Calculated properties

* AgSb2Se3Cl in C2/m, no. 12: r2SCAN+rVV10 lowest zone-center optical phonon frequency 20 cm-1, highest Γ-point phonon frequency including LO–TO splitting 239 cm-1
* trigonal K3NaSe2O8: r2SCAN+rVV10 lowest zone-center optical phonon frequency 42 cm-1, highest Γ-point phonon frequency including LO–TO splitting 967 cm-1
* SbTeCl in Pnma: r2SCAN+rVV10 lowest zone-center optical phonon frequency 14 cm-1, highest Γ-point phonon frequency including LO–TO splitting 214 cm-1, average frequency of the IR-active modes 35 cm-1
* LaO4I in Pca21, no. 29: r2SCAN+D4 lowest zone-center optical phonon frequency 59 cm-1, highest Γ-point phonon frequency including LO–TO splitting 813 cm-1, minimum principal static dielectric constant εs,min 11.37
* Te2SeO7 in Pmn21, no. 31: r2SCAN+D4 lowest zone-center optical phonon frequency 49 cm-1, highest Γ-point phonon frequency including LO–TO splitting 937 cm-1, minimum principal static dielectric constant εs,min 11.92
* Ag2GaBSe4 in I-4: r2SCAN+rVV10 lowest zone-center optical phonon frequency 16 cm-1, highest Γ-point phonon frequency including LO–TO splitting 559 cm-1
* OsSbAs in Pmn21, no. 31: r²SCAN lowest zone-center optical phonon frequency 105 cm-1, highest Γ-point phonon frequency without LO–TO splitting 284 cm-1
* cesium thallium bismuth sulfide (CsTlBi2S4) in P2/m, no. 10: r2SCAN+rVV10 lowest zone-center optical phonon frequency -38 cm-1, highest Γ-point phonon frequency including LO–TO splitting 266 cm-1